Relaxed structures from a DFT study of F on O's site next to a vacancy of O in BeO (P63mc)

They can include metastable forms and reference structures, such as a clean host or a free molecule. Learned potentials proposed many of the starting structures, and made any amorphous part.

A periodic cell (Be150FO148, charge +1), relaxed in r2SCAN:
299
Lattice="13.4541 0 0 -6.727 11.6516 0 0 0 13.1118" pbc="T T T"
Be 5.381 1.549 0.003
Be 8.072 1.549 0.002
Be 0 1.554 0.002
Be 2.689 1.553 0.002
Be 10.764 1.553 0.002
Be -1.345 3.884 0.002
Be 1.343 3.884 0.002
Be 4.032 3.882 0.005
Be 6.727 3.881 0.004
Be 9.421 3.882 0.003
Be -2.688 6.216 0.001
Be -0.001 6.215 0.001
Be 2.686 6.216 0.003
Be 5.379 6.216 0.004
Be 8.074 6.216 0.002
Be -4.034 8.547 0.001
Be -1.345 8.545 0.001
Be 1.343 8.545 0.001
Be 4.032 8.548 0.002
Be 6.727 8.549 0.003
Be -5.382 10.876 0.002
Be -2.691 10.874 0.001
Be -0.001 10.873 0.001
Be 2.689 10.875 0.002
Be 5.381 10.876 0.002
O 0 1.554 1.652
O 2.691 1.554 1.652
O 5.382 1.554 1.652
O 8.072 1.553 1.651
O 10.763 1.554 1.652
O -1.346 3.885 1.652
O 1.345 3.884 1.652
O 4.036 3.884 1.652
O 6.728 3.887 1.655
O 9.418 3.885 1.652
O -2.692 6.214 1.651
O -0.001 6.214 1.652
O 2.691 6.215 1.652
O 5.384 6.214 1.655
O 8.071 6.214 1.653
O -4.037 8.544 1.651
O -1.347 8.544 1.651
O 1.345 8.545 1.652
O 4.035 8.545 1.651
O 6.728 8.545 1.652
O -5.382 10.875 1.652
O -2.692 10.875 1.652
O -0.001 10.875 1.652
O 2.69 10.875 1.652
O 5.382 10.875 1.652
Be 1.345 0.778 2.186
Be 4.035 0.776 2.186
Be 6.727 0.775 2.185
Be 9.419 0.776 2.185
Be 12.109 0.778 2.186
Be 0 3.107 2.186
Be 2.688 3.106 2.186
Be 5.378 3.104 2.181
Be 8.077 3.103 2.18
Be 10.766 3.106 2.185
Be -1.344 5.437 2.186
Be 1.343 5.437 2.186
Be 4.031 5.437 2.181
Be 6.729 5.439 2.175
Be 9.422 5.437 2.178
Be -2.689 7.769 2.184
Be -0.001 7.768 2.185
Be 2.688 7.769 2.185
Be 5.379 7.774 2.18
Be 8.073 7.772 2.178
Be -4.036 10.1 2.186
Be -1.346 10.098 2.185
Be 1.345 10.098 2.186
Be 4.035 10.1 2.185
Be 6.727 10.102 2.185
O 1.346 0.777 3.838
O 4.037 0.777 3.839
O 6.727 0.777 3.838
O 9.418 0.777 3.838
O 12.109 0.777 3.837
O 0 3.108 3.838
O 2.692 3.109 3.838
O 5.383 3.107 3.836
O 8.075 3.104 3.833
O 10.761 3.109 3.838
O -1.348 5.439 3.839
O 1.345 5.439 3.839
O 4.036 5.439 3.836
O 9.415 5.44 3.84
O -2.692 7.768 3.837
O -0.001 7.768 3.837
O 2.691 7.768 3.838
O 5.38 7.772 3.833
O 8.073 7.765 3.84
O -4.037 10.096 3.839
O -1.346 10.098 3.837
O 1.345 10.098 3.837
O 4.036 10.099 3.838
O 6.727 10.096 3.838
O 6.731 5.44 3.86
Be 6.731 3.859 4.342
Be 5.361 6.231 4.342
Be 8.093 6.227 4.342
Be 5.381 1.549 4.369
Be 8.074 1.547 4.368
Be 0 1.554 4.37
Be 2.69 1.553 4.37
Be 10.764 1.553 4.37
Be -1.345 3.884 4.37
Be 1.344 3.884 4.37
Be 4.033 3.883 4.367
Be 9.42 3.881 4.366
Be -2.688 6.218 4.369
Be -0.001 6.216 4.37
Be 2.686 6.217 4.369
Be -4.032 8.546 4.369
Be -1.345 8.545 4.37
Be 1.343 8.546 4.37
Be 6.725 8.548 4.366
Be 4.031 8.55 4.368
Be -5.382 10.876 4.37
Be -2.691 10.874 4.37
Be -0.001 10.873 4.37
Be 2.69 10.875 4.37
Be 5.381 10.877 4.37
O 0 1.554 6.022
O 2.692 1.555 6.023
O 5.385 1.564 6.024
O 8.071 1.56 6.024
O 10.762 1.556 6.023
O -1.347 3.885 6.022
O 1.347 3.885 6.023
O 4.043 3.888 6.023
O 6.741 3.907 6.014
O 9.413 3.89 6.022
O -2.712 6.212 6.022
O -0.004 6.214 6.022
O 2.701 6.213 6.024
O 5.408 6.215 6.014
O -4.05 8.528 6.022
O -1.351 8.542 6.023
O 1.345 8.543 6.023
O 4.041 8.541 6.024
O 6.729 8.538 6.022
O -5.382 10.874 6.022
O -2.694 10.873 6.022
O -0.002 10.876 6.023
O 2.691 10.875 6.022
O 5.383 10.873 6.023
Be 6.822 5.492 6.19
Be 5.381 3.116 6.549
Be 8.08 3.108 6.549
Be 4.043 5.433 6.549
Be 9.399 5.437 6.537
Be 5.385 7.774 6.549
Be 8.062 7.752 6.537
Be 1.345 0.778 6.555
Be 4.035 0.777 6.554
Be 6.727 0.776 6.555
Be 9.42 0.776 6.554
Be 12.11 0.778 6.555
Be 0.001 3.107 6.555
Be 2.689 3.106 6.555
Be 10.769 3.106 6.556
Be -1.348 5.434 6.554
Be 1.344 5.437 6.554
Be -2.695 7.766 6.555
Be -0.002 7.768 6.555
Be 2.689 7.769 6.555
Be -4.041 10.098 6.554
Be -1.347 10.097 6.555
Be 1.344 10.098 6.556
Be 4.036 10.101 6.554
Be 6.729 10.104 6.556
O 1.345 0.777 8.207
O 4.036 0.777 8.206
O 6.727 0.778 8.208
O 9.418 0.778 8.206
O 12.108 0.777 8.207
O 0 3.108 8.207
O 2.695 3.11 8.208
O 5.39 3.116 8.208
O 8.065 3.113 8.209
O 10.758 3.11 8.207
O -1.349 5.437 8.205
O 1.345 5.437 8.206
O 4.047 5.441 8.208
O 9.401 5.44 8.197
O -2.694 7.766 8.207
O -0.002 7.767 8.207
O 2.691 7.767 8.208
O 5.383 7.759 8.209
O 8.066 7.753 8.197
O -4.039 10.096 8.205
O -1.347 10.098 8.207
O 1.345 10.098 8.207
O 4.036 10.098 8.206
O 6.726 10.093 8.207
F 6.726 5.437 8.278
Be 5.374 1.535 8.744
Be 8.079 1.534 8.745
Be 0 1.554 8.743
Be 2.688 1.553 8.743
Be 10.765 1.552 8.743
Be -1.344 3.882 8.743
Be 1.343 3.883 8.743
Be 9.424 3.877 8.748
Be -2.674 6.218 8.74
Be -0.001 6.216 8.742
Be 2.671 6.218 8.744
Be -1.343 8.546 8.742
Be 1.341 8.546 8.743
Be -4.025 8.558 8.74
Be 4.022 8.56 8.745
Be 6.724 8.554 8.748
Be -5.383 10.878 8.743
Be -2.691 10.874 8.742
Be -0.001 10.871 8.743
Be 2.689 10.874 8.743
Be 5.381 10.878 8.743
Be 6.727 3.75 8.794
Be 4.028 3.88 8.751
Be 5.265 6.282 8.794
Be 8.179 6.276 8.782
O 0 1.554 10.392
O 2.69 1.554 10.392
O 5.38 1.555 10.391
O 8.072 1.555 10.391
O 10.763 1.554 10.392
O -1.346 3.884 10.391
O 1.345 3.884 10.392
O 4.037 3.885 10.394
O 6.726 3.882 10.39
O 9.416 3.885 10.392
O -2.695 6.212 10.387
O -0.001 6.214 10.391
O 2.691 6.213 10.391
O 5.379 6.215 10.39
O 8.072 6.215 10.384
O -4.04 8.543 10.387
O -1.348 8.544 10.391
O 1.345 8.544 10.392
O 4.037 8.544 10.391
O 6.727 8.543 10.392
O -5.383 10.875 10.392
O -2.692 10.875 10.391
O -0.001 10.875 10.392
O 2.69 10.875 10.392
O 5.381 10.875 10.392
Be 1.344 0.778 10.929
Be 4.032 0.774 10.93
Be 6.726 0.773 10.93
Be 9.421 0.774 10.93
Be 12.109 0.778 10.929
Be 0 3.106 10.929
Be 2.684 3.104 10.931
Be 5.369 3.099 10.941
Be 8.083 3.099 10.941
Be 10.768 3.104 10.93
Be -1.343 5.436 10.928
Be 1.341 5.436 10.93
Be 4.023 5.432 10.941
Be 6.727 5.438 10.938
Be 9.428 5.432 10.938
Be -2.689 7.769 10.928
Be -0.001 7.768 10.928
Be 2.686 7.77 10.93
Be 5.38 7.782 10.941
Be 8.072 7.78 10.938
Be -4.037 10.102 10.928
Be -1.346 10.098 10.928
Be 1.344 10.098 10.929
Be 4.035 10.102 10.93
Be 6.727 10.105 10.93
O 1.345 0.777 12.578
O 4.036 0.777 12.578
O 6.726 0.777 12.577
O 9.417 0.777 12.577
O 12.108 0.777 12.578
O -0.001 3.108 12.578
O 2.691 3.107 12.578
O 5.382 3.108 12.58
O 8.072 3.108 12.58
O 10.762 3.108 12.577
O -1.347 5.438 12.577
O 1.345 5.438 12.578
O 4.036 5.438 12.58
O 6.727 5.438 12.574
O 9.416 5.438 12.578
O -2.692 7.767 12.576
O -0.001 7.768 12.577
O 2.69 7.768 12.577
O 5.382 7.768 12.58
O 8.072 7.767 12.578
O -4.037 10.097 12.577
O -1.346 10.098 12.577
O 1.345 10.098 12.578
O 4.036 10.098 12.577
O 6.727 10.098 12.577

A periodic cell (Be150FO148, net moment 1 μB), relaxed in r2SCAN:
299
Lattice="13.4541 0 0 -6.727 11.6516 0 0 0 13.1118" pbc="T T T"
Be -0.016 1.53 -0.001
Be 2.689 1.53 0.001
Be 10.75 1.547 0
Be 8.061 1.558 0
Be 1.329 3.767 0.017
Be -1.373 3.872 0.001
Be 6.696 3.908 0.006
Be 9.397 3.884 0.002
Be -2.726 6.216 0.002
Be 3.242 6.212 0.011
Be 8.06 6.223 0.009
Be -0.127 6.255 0.025
Be 4.063 8.526 0.001
Be -4.03 8.55 0.003
Be 6.758 8.575 0.009
Be -5.377 10.878 0.002
Be -2.686 10.876 -0.001
Be 2.691 10.865 -0.001
Be 5.38 10.87 0.001
Be 5.384 6.298 0.063
O -0.001 1.553 1.65
O 5.381 1.56 1.647
O -1.35 3.882 1.648
O 1.341 3.884 1.625
O 4.036 3.9 1.63
O 0.004 6.209 1.63
O 2.73 6.201 1.632
O -1.336 8.542 1.647
O 1.359 8.532 1.644
O 0.005 10.873 1.648
O 2.693 1.555 1.65
O 8.071 1.554 1.651
O 10.76 1.552 1.651
O 6.729 3.891 1.658
O 9.416 3.885 1.653
O -2.687 6.215 1.652
O 5.449 6.242 1.723
O 8.091 6.221 1.661
O -4.025 8.55 1.655
O 4.053 8.548 1.658
O 6.748 8.563 1.663
O -5.373 10.882 1.655
O -2.684 10.877 1.65
O 2.693 10.872 1.651
O 5.386 10.877 1.654
Be 1.349 0.779 2.188
Be 4.041 0.78 2.184
Be 6.726 0.779 2.182
Be 9.414 0.774 2.185
Be 12.106 0.775 2.187
Be -0.007 3.105 2.185
Be 2.706 3.115 2.173
Be 5.379 3.118 2.172
Be 8.068 3.108 2.187
Be 10.756 3.104 2.187
Be -1.348 5.431 2.189
Be 1.379 5.444 2.151
Be 4.076 5.449 2.176
Be 6.755 5.443 2.211
Be 9.422 5.438 2.192
Be -2.686 7.77 2.188
Be 0.012 7.771 2.182
Be 2.713 7.754 2.17
Be 5.406 7.785 2.211
Be 8.083 7.774 2.195
Be -4.03 10.102 2.188
Be -1.34 10.1 2.184
Be 1.352 10.092 2.179
Be 4.04 10.097 2.186
Be 6.735 10.107 2.192
O 1.347 0.781 3.836
O 4.038 0.778 3.834
O 6.727 0.776 3.834
O 9.417 0.776 3.836
O 12.108 0.779 3.837
O 0.001 3.109 3.829
O 2.693 3.112 3.825
O 5.382 3.11 3.832
O 8.073 3.106 3.839
O 10.763 3.107 3.836
O -1.341 5.437 3.832
O 1.353 5.439 3.814
O 4.049 5.438 3.84
O 9.424 5.437 3.842
O -2.686 7.768 3.837
O 0.005 7.765 3.828
O 2.698 7.765 3.831
O 8.079 7.77 3.846
O -4.033 10.101 3.838
O -1.343 10.097 3.834
O 1.347 10.095 3.832
O 4.038 10.101 3.839
O 6.731 10.104 3.843
O 6.744 5.435 3.859
O 5.391 7.78 3.857
Be 0 1.554 4.369
Be 2.693 1.557 4.366
Be 5.383 1.557 4.367
Be 8.071 1.553 4.371
Be 10.761 1.552 4.371
Be -1.346 3.883 4.368
Be 1.349 3.888 4.359
Be 4.041 3.889 4.366
Be 6.728 3.883 4.377
Be 9.416 3.883 4.374
Be -2.689 6.215 4.372
Be 0.008 6.212 4.361
Be 2.701 6.213 4.36
Be 5.391 6.217 4.375
Be 8.079 6.216 4.384
Be -4.033 8.547 4.374
Be -1.342 8.544 4.368
Be 1.353 8.542 4.364
Be 4.04 8.546 4.374
Be 6.733 8.55 4.382
Be -5.379 10.878 4.373
Be -2.688 10.877 4.37
Be 0.003 10.874 4.368
Be 2.692 10.874 4.37
Be 5.382 10.876 4.373
O -0.002 1.554 6.018
O 2.69 1.555 6.017
O 5.381 1.555 6.02
O 8.07 1.553 6.023
O 10.76 1.553 6.022
O -1.349 3.883 6.017
O 1.343 3.884 6.013
O 4.035 3.883 6.02
O 6.724 3.883 6.029
O 9.415 3.884 6.025
O -2.692 6.214 6.022
O 0 6.212 6.014
O 2.689 6.213 6.017
O 5.382 6.215 6.028
O 8.073 6.215 6.032
O -4.034 8.546 6.024
O -1.344 8.544 6.018
O 1.346 8.543 6.016
O 4.035 8.545 6.026
O 6.729 8.546 6.031
O -5.381 10.876 6.023
O -2.69 10.876 6.02
O 0 10.874 6.02
O 2.689 10.874 6.021
O 5.38 10.875 6.024
Be -0.003 3.106 6.548
Be 2.691 3.107 6.549
Be -1.349 5.436 6.549
Be 1.345 5.437 6.546
Be 0.001 7.768 6.548
Be 1.345 0.777 6.553
Be 4.036 0.778 6.553
Be 6.725 0.777 6.556
Be 9.414 0.776 6.557
Be 12.105 0.776 6.555
Be 5.379 3.107 6.559
Be 8.068 3.107 6.56
Be 10.758 3.106 6.555
Be 4.037 5.437 6.554
Be 6.723 5.439 6.566
Be 9.414 5.437 6.561
Be -2.691 7.768 6.555
Be 2.691 7.767 6.552
Be 5.381 7.766 6.564
Be 8.073 7.769 6.563
Be -4.036 10.099 6.556
Be -1.345 10.099 6.554
Be 1.345 10.097 6.554
Be 4.035 10.097 6.558
Be 6.726 10.099 6.559
O 1.341 0.776 8.203
O 4.033 0.776 8.204
O 6.722 0.776 8.207
O 9.412 0.776 8.208
O 12.103 0.775 8.206
O -0.009 3.104 8.2
O 2.684 3.105 8.2
O 5.375 3.108 8.209
O 8.065 3.108 8.211
O 10.756 3.106 8.207
O -1.355 5.435 8.201
O 1.337 5.434 8.202
O 4.028 5.436 8.206
O 6.715 5.439 8.22
O 9.409 5.437 8.211
O -2.693 7.767 8.206
O -0.004 7.767 8.201
O 2.687 7.766 8.203
O 5.377 7.763 8.216
O 8.071 7.767 8.211
O -4.038 10.098 8.206
O -1.347 10.097 8.205
O 1.342 10.096 8.206
O 4.033 10.097 8.208
O 6.724 10.098 8.208
Be -0.006 1.548 8.736
Be 2.687 1.55 8.737
Be 5.377 1.555 8.743
Be 8.066 1.554 8.744
Be 10.756 1.551 8.741
Be -1.355 3.881 8.735
Be 1.338 3.872 8.72
Be 4.029 3.886 8.744
Be 9.408 3.883 8.744
Be -2.702 6.214 8.738
Be -0.015 6.216 8.719
Be 2.691 6.214 8.727
Be -4.04 8.545 8.742
Be -1.349 8.545 8.737
Be 1.344 8.543 8.739
Be 4.035 8.543 8.746
Be 6.724 8.543 8.745
Be -5.384 10.873 8.74
Be -2.693 10.875 8.739
Be -0.002 10.875 8.741
Be 2.688 10.873 8.743
Be 5.378 10.872 8.743
Be 6.718 3.887 8.75
Be 5.363 6.209 8.769
Be 8.06 6.215 8.75
O -0.008 1.548 10.389
O 2.683 1.548 10.386
O 5.376 1.555 10.394
O 8.065 1.555 10.394
O 10.755 1.551 10.392
O -1.358 3.881 10.391
O 1.327 3.876 10.381
O 4.018 3.875 10.391
O 6.714 3.889 10.4
O 9.406 3.884 10.395
O -2.705 6.214 10.39
O -0.018 6.209 10.378
O 2.657 6.21 10.381
O 5.341 6.204 10.429
O 8.054 6.216 10.401
O -4.037 8.545 10.392
O -1.348 8.542 10.39
O 1.341 8.539 10.391
O 4.033 8.542 10.392
O 6.729 8.546 10.389
O -5.382 10.873 10.389
O -2.691 10.874 10.39
O -0.002 10.874 10.393
O 2.686 10.872 10.393
O 5.378 10.872 10.393
Be 1.327 5.427 10.798
Be 1.341 0.771 10.924
Be 4.033 0.777 10.923
Be 6.72 0.779 10.928
Be 9.408 0.774 10.928
Be 12.099 0.77 10.925
Be -0.021 3.093 10.918
Be 2.682 3.098 10.924
Be 5.367 3.116 10.931
Be 8.055 3.111 10.932
Be 10.746 3.102 10.926
Be -1.373 5.433 10.917
Be 9.396 5.438 10.928
Be -2.697 7.769 10.925
Be -0.003 7.769 10.914
Be 2.692 7.759 10.931
Be 5.383 7.767 10.94
Be 8.068 7.77 10.931
Be -4.037 10.098 10.926
Be -1.346 10.099 10.923
Be 1.344 10.093 10.929
Be 4.033 10.092 10.931
Be 6.726 10.097 10.928
Be 3.965 5.406 11.025
Be 6.694 5.445 10.951
F 1.099 5.344 12.502
O 1.338 0.769 12.577
O 4.034 0.774 12.575
O 6.718 0.781 12.578
O 9.406 0.773 12.578
O 12.096 0.772 12.577
O -0.026 3.086 12.575
O 2.648 3.061 12.569
O 5.347 3.139 12.574
O 8.051 3.113 12.582
O 10.745 3.102 12.577
O -1.391 5.434 12.575
O 9.398 5.438 12.579
O 6.708 5.46 12.598
O 0.001 7.747 12.57
O 2.722 7.734 12.56
O -2.688 7.768 12.578
O 5.446 7.837 12.575
O 8.088 7.778 12.583
O -4.03 10.101 12.578
O -1.342 10.095 12.575
O 1.348 10.078 12.578
O 4.036 10.097 12.58
O 6.74 10.118 12.579
Be 5.367 1.574 13.109
Be 3.967 3.972 13.059
Be 1.377 8.503 13.108
Be -1.347 8.552 13.109
Be 0.005 10.871 13.11

A periodic cell (Be150FO148, charge -1), relaxed in r2SCAN:
299
Lattice="13.4541 0 0 -6.727 11.6516 0 0 0 13.1118" pbc="T T T"
Be 2.697 1.552 0
Be -1.345 3.884 0.004
Be 4.039 3.903 0.014
Be 5.376 6.217 0.015
Be 1.363 8.538 0.014
Be 4.035 8.539 0.015
Be -1.344 8.551 0
Be 1.336 3.774 0.088
Be -0.1 6.262 0.088
O 8.072 1.554 1.65
O 10.761 1.553 1.65
O 6.727 3.884 1.649
O 9.416 3.883 1.65
O 8.072 6.215 1.649
O 6.73 8.547 1.65
O -2.692 10.875 1.65
O 2.69 10.875 1.649
O 5.381 10.874 1.649
O -0.006 1.545 1.651
O 2.692 1.544 1.652
O 5.382 1.551 1.651
O 1.338 3.841 1.7
O -1.349 3.882 1.655
O 4.035 3.872 1.662
O -2.702 6.214 1.651
O -0.041 6.23 1.7
O 5.389 6.219 1.662
O -4.038 8.546 1.65
O 1.334 8.55 1.662
O 4.044 8.549 1.662
O -1.354 8.551 1.652
O -5.382 10.873 1.65
O -0.002 10.877 1.651
O 2.676 6.206 1.768
Be 1.344 0.774 2.186
Be 4.038 0.775 2.185
Be 6.726 0.777 2.185
Be 9.416 0.774 2.184
Be 12.105 0.77 2.185
Be -0.012 3.093 2.208
Be 2.701 3.097 2.204
Be 5.378 3.11 2.185
Be 8.068 3.108 2.184
Be 10.759 3.105 2.186
Be -1.364 5.435 2.208
Be 1.366 5.45 2.2
Be 6.719 5.44 2.185
Be 9.41 5.438 2.185
Be 4.002 5.455 2.172
Be 2.688 7.73 2.172
Be -2.695 7.769 2.186
Be -0.004 7.782 2.204
Be 5.377 7.766 2.186
Be 8.069 7.767 2.183
Be -4.037 10.098 2.185
Be -1.346 10.101 2.185
Be 1.346 10.094 2.185
Be 4.034 10.091 2.185
Be 6.725 10.096 2.183
O 1.343 0.774 3.836
O 4.037 0.774 3.836
O 6.727 0.777 3.837
O 9.416 0.778 3.836
O 12.104 0.774 3.837
O -0.017 3.094 3.844
O 2.695 3.096 3.841
O 5.388 3.101 3.835
O 8.072 3.106 3.836
O 10.756 3.104 3.838
O -1.366 5.43 3.844
O 4.05 5.427 3.846
O 6.733 5.434 3.835
O 9.413 5.436 3.837
O -2.695 7.768 3.836
O -0.008 7.777 3.841
O 2.688 7.785 3.846
O 5.385 7.77 3.834
O 8.072 7.767 3.836
O -4.037 10.098 3.836
O -1.348 10.101 3.836
O 1.343 10.107 3.835
O 4.036 10.105 3.835
O 6.726 10.099 3.836
O 1.322 5.424 3.853
Be 2.691 6.215 4.336
Be -0.005 1.547 4.377
Be 2.691 1.55 4.374
Be 5.382 1.554 4.372
Be 8.071 1.553 4.372
Be 10.76 1.551 4.373
Be -1.353 3.88 4.379
Be 1.339 3.873 4.362
Be 4.04 3.884 4.366
Be 6.726 3.884 4.371
Be 9.414 3.883 4.373
Be -2.699 6.214 4.377
Be -0.012 6.215 4.362
Be 5.381 6.212 4.362
Be 8.069 6.213 4.372
Be -4.039 8.544 4.372
Be -1.349 8.547 4.374
Be 1.347 8.548 4.366
Be 4.033 8.545 4.362
Be 6.724 8.543 4.37
Be -5.384 10.873 4.372
Be -2.691 10.875 4.373
Be 0 10.876 4.372
Be 2.69 10.874 4.371
Be 5.378 10.873 4.372
O -0.003 1.546 6.024
O 2.691 1.544 6.02
O 5.382 1.551 6.023
O 8.072 1.554 6.023
O 10.762 1.553 6.024
O -1.35 3.882 6.024
O 1.342 3.86 5.992
O 4.038 3.873 6.006
O 6.727 3.884 6.022
O 9.416 3.884 6.024
O -2.699 6.216 6.024
O -0.023 6.223 5.992
O 2.689 6.214 5.981
O 5.391 6.219 6.005
O 8.072 6.215 6.023
O -4.038 8.546 6.022
O -1.354 8.55 6.02
O 6.731 8.547 6.019
O 1.336 8.552 6.006
O 4.045 8.551 6.005
O -5.382 10.873 6.022
O -2.692 10.875 6.023
O -0.002 10.877 6.023
O 2.69 10.876 6.022
O 5.382 10.875 6.023
Be 2.69 3.106 6.545
Be 1.332 5.43 6.486
Be 4.034 5.438 6.52
Be -0.002 7.768 6.545
Be 2.69 7.766 6.52
Be 5.38 7.767 6.547
Be 1.346 0.776 6.56
Be 4.036 0.777 6.559
Be 6.726 0.776 6.56
Be 9.417 0.774 6.559
Be 12.109 0.774 6.561
Be 0.002 3.105 6.556
Be 5.377 3.109 6.558
Be 8.07 3.108 6.559
Be 10.763 3.108 6.561
Be -1.346 5.441 6.556
Be 6.722 5.441 6.556
Be 9.415 5.439 6.561
Be -2.692 7.769 6.56
Be 8.071 7.768 6.558
Be -4.037 10.098 6.558
Be -1.346 10.098 6.559
Be 1.345 10.093 6.558
Be 4.036 10.092 6.557
Be 6.726 10.097 6.558
O 1.295 5.408 8.071
O 4.052 5.431 8.135
O 2.693 7.785 8.135
O 1.347 0.777 8.209
O 4.037 0.777 8.209
O 6.727 0.777 8.209
O 9.419 0.776 8.209
O 12.11 0.776 8.211
O -0.002 3.101 8.201
O 2.694 3.104 8.187
O 5.38 3.108 8.206
O 8.072 3.109 8.209
O 10.764 3.108 8.21
O -1.352 5.439 8.201
O 6.726 5.44 8.206
O 9.417 5.439 8.211
O -2.69 7.77 8.209
O -0.002 7.772 8.187
O 5.384 7.77 8.194
O 8.073 7.769 8.207
O -4.035 10.099 8.208
O -1.345 10.099 8.209
O 1.345 10.097 8.206
O 4.038 10.097 8.206
O 6.729 10.099 8.207
Be 0.004 1.562 8.745
Be 2.692 1.567 8.743
Be 5.38 1.561 8.743
Be 8.073 1.554 8.743
Be 10.765 1.554 8.743
Be -1.335 3.891 8.738
Be 1.358 3.913 8.721
Be 4.02 3.912 8.729
Be 6.72 3.889 8.741
Be 9.419 3.886 8.743
Be -2.682 6.214 8.745
Be 0.031 6.212 8.721
Be 2.659 6.196 8.684
Be 5.354 6.214 8.728
Be 8.067 6.215 8.743
Be -4.034 8.544 8.743
Be -1.334 8.539 8.743
Be 1.361 8.517 8.729
Be 4.021 8.521 8.728
Be 6.721 8.541 8.74
Be -5.382 10.877 8.743
Be -2.688 10.877 8.743
Be 0.005 10.87 8.743
Be 2.691 10.867 8.741
Be 5.379 10.87 8.743
O 0.01 1.572 10.395
O 2.694 1.566 10.396
O 5.381 1.561 10.393
O 8.075 1.555 10.393
O 10.768 1.558 10.393
O -1.328 3.895 10.393
O 1.384 3.928 10.361
O 4.026 3.904 10.382
O 6.724 3.889 10.392
O 9.423 3.886 10.393
O -2.67 6.215 10.395
O 0.057 6.226 10.361
O 5.352 6.219 10.38
O 8.069 6.215 10.393
O -4.032 8.545 10.393
O -1.333 8.541 10.396
O 1.357 8.526 10.382
O 4.025 8.517 10.38
O 6.725 8.544 10.391
O -5.38 10.879 10.393
O -2.688 10.877 10.394
O 0.006 10.871 10.393
O 2.693 10.871 10.392
O 5.381 10.872 10.393
Be 1.768 5.682 10.531
Be 1.35 0.789 10.923
Be 4.035 0.787 10.923
Be 6.727 0.777 10.925
Be 9.421 0.774 10.925
Be 12.116 0.783 10.922
Be 5.368 3.129 10.927
Be 8.071 3.112 10.925
Be 10.778 3.116 10.923
Be 0.047 3.163 10.912
Be 2.68 3.154 10.92
Be 6.701 5.444 10.926
Be 9.427 5.441 10.922
Be -1.274 5.451 10.912
Be 3.918 5.49 10.872
Be 2.677 7.64 10.872
Be 0.035 7.736 10.92
Be -2.678 7.766 10.923
Be 5.365 7.759 10.922
Be 8.07 7.768 10.924
Be -4.034 10.1 10.925
Be -1.337 10.093 10.923
Be 1.357 10.076 10.927
Be 4.028 10.073 10.926
Be 6.725 10.097 10.924
Be 2.69 6.214 12.475
O 1.347 0.779 12.579
O 4.037 0.779 12.577
O 6.728 0.778 12.576
O 9.419 0.778 12.576
O 12.109 0.778 12.575
O 0.006 3.107 12.585
O 2.678 3.119 12.593
O 5.38 3.104 12.579
O 8.073 3.108 12.576
O 10.768 3.11 12.577
O -1.343 5.443 12.585
O 4.091 5.42 12.608
O 6.733 5.441 12.577
O 9.419 5.438 12.575
O -2.689 7.769 12.579
O 0.004 7.751 12.593
O 2.703 7.824 12.608
O 5.386 7.771 12.578
O 8.075 7.77 12.576
O -4.034 10.1 12.577
O -1.344 10.098 12.577
O 1.342 10.099 12.579
O 4.042 10.102 12.577
O 6.73 10.1 12.576
F 1.214 5.362 12.919
Be -0.006 1.544 13.108
Be 5.383 1.558 13.11
Be 8.072 1.554 13.109
Be 10.763 1.553 13.109
Be 6.722 3.889 13.108
Be 9.417 3.884 13.109
Be -2.702 6.214 13.108
Be 8.068 6.214 13.108
Be -4.037 8.545 13.11
Be 6.723 8.543 13.109
Be -5.382 10.875 13.11
Be -2.689 10.876 13.11
Be 0.004 10.875 13.11
Be 2.692 10.868 13.108
Be 5.379 10.872 13.108
